First-principles data

hybrid DFT (HSE06) gives the (010) surface of In2Ga2BAs5 (space group Cm) (4.0 Å film) a surface energy γ of 0.40 J m⁻².
DFT (PBEsol) predicts that the (010) surface of orthorhombic magnesium copper nickel germanide (Mg$_2$CuNiGe$_2$) (space group Ibam, #72) (18.5 Å film) has a surface energy γ of 0.92 J m⁻².
DFT (PBEsol) gives the (101) surface of VWSn (space group I4/mmm) (9.4 Å film) a surface energy γ of 2.25 J m⁻².
HISS gives rhombohedral ZnInAsSe(11$\bar{2}$0) (space group R3m, #160) (16.7 Å film) (remark: doubtful: it includes the strain energy of another functional's geometry) a surface energy γ of 0.48 J m⁻².
HSE03 gives the (010) surface of TiTaMo2 (space group Cmcm) (8.9 Å film) (remark: doubtful: it includes the strain energy of another functional's geometry) a surface energy γ of 2.54 J m⁻².
hybrid DFT (HSE06) predicts that the (010) surface of In5P4Sb (space group Cm) (4.2 Å film) has a surface energy γ of 0.46 J m⁻².
hybrid DFT (HSE06) predicts that monoclinic ordered Tl$_2$S$_{0.5}$Se$_{0.5}$(010) (space group C2/m, #12) (8.7 Å film) (remark: doubtful: it includes the strain energy of another functional's geometry) has a surface energy γ of 0.19 J m⁻².
DFT (r2SCAN) predicts that the (11-20) surface of Rb2LiRhH6 (space group P-3m1) (8.9 Å film) has a surface energy γ of 0.37 J m⁻².
TM gives the (10-10) surface of kotulskite (PdTe) (space group P63/mmc) (14.4 Å film) (remark: doubtful: it includes the strain energy of another functional's geometry) a surface energy γ of 0.64 J m⁻².
hybrid DFT (HSE06) gives the (110) surface of CaBi (space group P4/mmm) (7.9 Å film) (remark: doubtful: it includes the strain energy of another functional's geometry) a surface energy γ of 0.49 J m⁻².
r2SCAN+rVV10 gives tetragonal Ti-Ru-Ag-Al compound TiRuAgAl(100) (space group I$\bar{4}$m2, #119) (5.6 Å film) a surface energy γ of 2.15 J m⁻².
PET-OMat-S+D3(BJ) (machine-learned potential) predicts that rhombohedral Na$_5$HCl$_4$(11$\bar{2}$0) (space group R$\bar{3}$m, #166) (3.9 Å film) has a surface energy γ of 0.42 J m⁻².